Computed values

* α-Ti [P63/mmc], In on Ti's site next to a vacancy of Ti, in the lowest form on its migration path: DFT-PBEsol (remark: a rival form or path lies close; this method missed its lab check) relaxation volume -2.7 Å³
* monoclinic ZrO₂ [P2₁/c], pair made of Cl incorporated on the O sublattice and an O vacancy (ClO–VO), in the lowest-lying minimum on its diffusion path: hybrid DFT (HSE06) (remark: a rival form or path lies close; not checked against measurements) relaxation volume (charge +1, Fermi level at the valence band top) 3.1 Å³, relaxation volume (charge +1, Fermi level at the conduction band bottom) 2.5 Å³
* hafnon (HfSiO₄), O vacancy (VO), lowest-energy configuration for each charge state: hybrid DFT (HSE06) (remark: not checked against measurements) relaxation volume (charge +2, Fermi level at the valence band top) 2.3 Å³, relaxation volume (charge +2, Fermi level at the conduction band bottom) 10.2 Å³, slope of the formation energy with tensile biaxial strain in the (001) plane (charge +2, Fermi level at the valence band top) -47 meV/%, slope of the formation energy with tensile strain under uniaxial stress along [100] (charge +2, Fermi level at the valence band top, minimum over orientations) -111 meV/%, slope of the formation energy with tensile strain under uniaxial stress along [100] (charge +2, Fermi level at the valence band top, maximum over orientations) 66 meV/%
* C54-TiSi₂, antisite Si on the Ti sublattice (SiTi): DFT (r2SCAN) (remark: not checked against measurements) relaxation volume 0.0 Å³, slope of the formation energy with tensile biaxial strain in the (001) plane 54 meV/%, slope of the formation energy with tensile strain under uniaxial stress along [100] 50 meV/%
* cubic PdAl [P2₁3], antisite Al on the Pd sublattice (AlPd): DFT (r2SCAN) relaxation volume (216-site supercell) 3.2 Å³, distance from the defect atom to the nearest Al atom 2.65 Å
* wurtzite BeO [P63mc], vacancy of Be next to interstitial H, in its lowest form at each charge: hybrid DFT (HSE06) (remark: not checked against measurements) relaxation volume (charge +1, Fermi level at the valence band top) 3.5 Å³, relaxation volume (charge +1, Fermi level at the conduction band bottom) 11.5 Å³, slope of the formation energy with tensile biaxial strain in the (001) plane (charge +1, Fermi level at the valence band top) -18 meV/%, slope of the formation energy with tensile strain under uniaxial stress along [100] (charge +1, Fermi level at the valence band top, minimum over orientations) -19 meV/%, slope of the formation energy with tensile strain under uniaxial stress along [100] (charge +1, Fermi level at the valence band top, maximum over orientations) 4 meV/%
* c-BN, pair made of Al incorporated on the B sublattice and a B vacancy (AlB–VB), in the lowest-lying minimum on its diffusion path: DFT-PBEsol (remark: a rival form or path lies close; not checked against measurements) relaxation volume (charge -3, Fermi level at the valence band top) 11.5 Å³, relaxation volume (charge -3, Fermi level at the conduction band bottom) 10.2 Å³
* GaAs, pair made of antisite As on the Ga sublattice and O incorporated on the As sublattice (AsGa–OAs), lowest-energy configuration for each charge state: hybrid DFT (HSE06) relaxation volume (charge +1, Fermi level at the valence band top) -16.4 Å³, relaxation volume (charge +1, Fermi level at the conduction band bottom) 2.5 Å³, slope of the formation energy with tensile biaxial strain in the (001) plane (charge +1, Fermi level at the valence band top) 85 meV/%, slope of the formation energy with tensile strain under uniaxial stress along [110] (charge +1, Fermi level at the valence band top, minimum over orientations) -26 meV/%, slope of the formation energy with tensile strain under uniaxial stress along [110] (charge +1, Fermi level at the valence band top, maximum over orientations) 109 meV/%
* monoclinic HfZrO₄ [Pc], O vacancy (VO), ordered alloy, lowest-energy configuration for each charge state: DFT (r2SCAN) (remark: not checked against measurements) relaxation volume (charge 0) -2.0 Å³, slope of the formation energy with tensile biaxial strain in the (001) plane (charge 0) 9 meV/%, slope of the formation energy with tensile strain under uniaxial stress along [100] (charge 0) 10 meV/%
* 4H-SiC, interstitial Mo atom (Moᵢ), lowest-energy configuration for each charge state: DD-r²SCAN (remark: the spin is unsure; not checked against measurements) relaxation volume (charge +2, Fermi level at the valence band top) 14.7 Å³, relaxation volume (charge +2, Fermi level at the conduction band bottom) 15.7 Å³, slope of the formation energy with tensile biaxial strain in the (001) plane (charge +2, Fermi level at the valence band top) -539 meV/%, slope of the formation energy with tensile strain under uniaxial stress along [100] (charge +2, Fermi level at the valence band top, minimum over orientations) -243 meV/%, slope of the formation energy with tensile strain under uniaxial stress along [100] (charge +2, Fermi level at the valence band top, maximum over orientations) -201 meV/%
* cubic ScAl [Pm3̄m], native Al interstitial (Alᵢ): DFT (r2SCAN) (remark: a host atom left its site as it relaxed; may depend on the cell's size; another form has nearly the same energy) relaxation volume (216-site supercell) 35.5 Å³, distance from the defect atom to the nearest Al atom 2.29 Å
* IrSi [Pnma], Si vacancy: DFT (r2SCAN) (remark: the crystal distorts easily, so it may depend on the cell; may depend on the cell's size) relaxation volume (192-site supercell) -5.6 Å³, distance from the vacant site to the nearest Ir atom 2.40 Å
* orthorhombic HfSi₂ [Cmcm], antisite–interstitial pair (Hf_Si + Si_i), lowest-energy configuration found: DFT (r2SCAN) relaxation volume (108-site supercell) 27.2 Å³, Bader charge of the antisite Hf atom 0.90 e, Bader charge of the interstitial Si atom -0.47 e
* cubic IrAl [Pm3̄m], W incorporated on the Ir sublattice (WIr): DFT (r2SCAN) relaxation volume (216-site supercell) 2.0 Å³, distance from the defect atom to the nearest Al atom 2.57 Å, Bader charge of the W defect atom -2.26 e
* wurtzite GaN [P63mc], interstitial N next to interstitial N, in its lowest form at each charge: DD-r²SCAN (remark: not checked against measurements) relaxation volume (charge +2, Fermi level at the valence band top) 20.4 Å³, relaxation volume (charge +2, Fermi level at the conduction band bottom) 32.5 Å³, slope of the formation energy with tensile biaxial strain in the (001) plane (charge +2, Fermi level at the valence band top) -647 meV/%, slope of the formation energy with tensile strain under uniaxial stress along [100] (charge +2, Fermi level at the valence band top, minimum over orientations) -286 meV/%, slope of the formation energy with tensile strain under uniaxial stress along [100] (charge +2, Fermi level at the valence band top, maximum over orientations) -80 meV/%
* anatase TiO₂ [I4₁/amd], interstitial Cl atom (Clᵢ), in the lowest-lying minimum on its diffusion path: hybrid DFT (HSE06) (remark: a rival form or path lies close; not checked against measurements) relaxation volume (charge -1, Fermi level at the valence band top) 17.3 Å³, relaxation volume (charge -1, Fermi level at the conduction band bottom) 17.5 Å³
* hexagonal La2O3 [P-3m1], Sc on La's site, in its lowest form at each charge: hybrid DFT (HSE06) (remark: not checked against measurements) relaxation volume (charge +1, Fermi level at the valence band top) -2.1 Å³, relaxation volume (charge +1, Fermi level at the conduction band bottom) -1.3 Å³
* tetragonal Ru₂Al₃ [I4/mmm], antisite Ru on the Al sublattice (RuAl), multiplicity 2, point symmetry D_4h: DFT (r2SCAN) relaxation volume (125-site supercell) 2.1 Å³, Bader charge of the antisite Ru atom -0.04 e, magnetic moment of the antisite Ru atom 1.49 μB
* bixbyite In2O3 [Ia-3], vanadium (V, which isn't a vacancy) on In's site, in its lowest form at each charge: DD-r²SCAN (remark: not checked against measurements) relaxation volume (charge +1, Fermi level at the valence band top) -8.5 Å³, relaxation volume (charge +1, Fermi level at the conduction band bottom) -2.8 Å³
* B2 RuAl [Pm3̄m], Al vacancy (VAl): RPBE (remark: not checked against measurements) relaxation volume -5.9 Å³, change in the total moment from the defect 0.0 μB, slope of the formation energy with tensile biaxial strain in the (001) plane 76 meV/%, slope of the formation energy with tensile strain under uniaxial stress along [100] 26 meV/%
* diamond cubic Si [Fd-3m], N on Si's site next to interstitial N, in its lowest form at each charge: hybrid DFT (HSE06) relaxation volume (charge 0) -20.4 Å³, slope of the formation energy with tensile biaxial strain in the (001) plane (charge 0, minimum over orientations) 2 meV/%, slope of the formation energy with tensile biaxial strain in the (001) plane (charge 0, maximum over orientations) 234 meV/%, slope of the formation energy with tensile strain under uniaxial stress along [110] (charge 0, minimum over orientations) -28 meV/%, slope of the formation energy with tensile strain under uniaxial stress along [110] (charge 0, maximum over orientations) 135 meV/%
* β-Si₃N₄ [P6₃/m], Nb incorporated on the Si sublattice (NbSi), lowest-energy configuration for each charge state: DFT (r2SCAN) (remark: not checked against measurements) relaxation volume (charge -1, Fermi level at the valence band top) 12.1 Å³, relaxation volume (charge -1, Fermi level at the conduction band bottom) 9.8 Å³
* Ir, pair made of Cr at a substitutional site and an Ir vacancy (CrIr–VIr), in the lowest-lying minimum on its diffusion path: RPBE (remark: a rival form or path lies close; the same calculation in PBEsol missed its lab check) relaxation volume -7.7 Å³
* rutile GeO₂, Y incorporated on the Ge sublattice (YGe), lowest-energy configuration for each charge state: DD-r²SCAN (remark: not checked against measurements) relaxation volume (charge +1, Fermi level at the valence band top) 17.3 Å³, relaxation volume (charge +1, Fermi level at the conduction band bottom) 25.6 Å³
* orthorhombic Ni₂Si [Pnma], Ge incorporated on the Ni sublattice (GeNi), 4c Ni position, closest atom Si at 2.32 Å: DFT (r2SCAN) relaxation volume (192-site supercell) 6.2 Å³, distance from the defect atom to the nearest Ni atom 2.38 Å, displacement of the Ge defect atom from the center of its site 0.21 Å, Bader charge of the Ge defect atom 0.08 e
* cubic C [Fd3̄m], S at a substitutional site (SC), lowest-energy configuration for each charge state: DFT (r2SCAN) relaxation volume (charge +2, Fermi level at the valence band top) 7.8 Å³, relaxation volume (charge +2, Fermi level at the conduction band bottom) 9.5 Å³, slope of the formation energy with tensile biaxial strain in the (001) plane (charge +2, Fermi level at the valence band top) -393 meV/%, slope of the formation energy with tensile strain under uniaxial stress along [110] (charge +2, Fermi level at the valence band top) -194 meV/%
* ferroelectric orthorhombic HfO₂, pair made of C incorporated on the O sublattice and Si incorporated on the Hf sublattice (CO–SiHf), lowest-energy configuration for each charge state: DD-r²SCAN (remark: not checked against measurements) relaxation volume (charge +2, Fermi level at the valence band top) -0.6 Å³, relaxation volume (charge +2, Fermi level at the conduction band bottom) 3.1 Å³, slope of the formation energy with tensile biaxial strain in the (001) plane (charge +2, Fermi level at the valence band top) -140 meV/%, slope of the formation energy with tensile strain under uniaxial stress along [100] (charge +2, Fermi level at the valence band top) -213 meV/%
* cubic Mo [Im3̄m], Ru at a substitutional site (RuMo): DFT (r2SCAN) relaxation volume (216-site supercell) -1.9 Å³, distance from the defect atom to the nearest Mo atom 2.75 Å, Bader charge of the Ru defect atom -0.86 e
* tetragonal NbAl₃ [I4/mmm], F hopping between interstitial positions, at the highest-energy saddle point for 3D diffusion, F coordinated by 1 Al: DFT (r2SCAN) (remark: rough, from a coarse k-mesh) relaxation volume 15.4 Å³
* Ge, Co at a substitutional site (CoGe), lowest-energy configuration for each charge state: HSEsol relaxation volume (charge -1, Fermi level at the valence band top) -3.0 Å³, relaxation volume (charge -1, Fermi level at the conduction band bottom) -10.8 Å³, slope of the formation energy with tensile biaxial strain in the (001) plane (charge -1, Fermi level at the valence band top) 18 meV/%, slope of the formation energy with tensile strain under uniaxial stress along [110] (charge -1, Fermi level at the valence band top, minimum over orientations) 9 meV/%, slope of the formation energy with tensile strain under uniaxial stress along [110] (charge -1, Fermi level at the valence band top, maximum over orientations) 9 meV/%
* Ag, Ag vacancy (VAg), in the lowest-lying minimum on its diffusion path: DFT-PBEsol (remark: this method missed its lab check) relaxation volume -5.3 Å³
* zinc-blende SiGe [F4̄3m], Hg incorporated on the Si sublattice (HgSi), ordered alloy, lowest-energy configuration for each charge state: DD-r²SCAN (remark: the spin is unsure; not checked against measurements) relaxation volume (charge 0) 11.0 Å³, slope of the formation energy with tensile biaxial strain in the (001) plane (charge 0) -77 meV/%, slope of the formation energy with tensile strain under uniaxial stress along [110] (charge 0, minimum over orientations) -65 meV/%, slope of the formation energy with tensile strain under uniaxial stress along [110] (charge 0, maximum over orientations) -9 meV/%